Simulation summary

TaN(101̄0) [P6̄2m] on a trigonal BaZnO₂(0001) substrate
functional: r²SCAN+rVV10
shortest distance across: 2.04 Å
interface dipole: 1.43 eV

CrSi2-type NbGe₂(101̄0) on a cubic PbTiO₃(110) substrate
functional: r²SCAN+rVV10
shortest distance across: 2.01 Å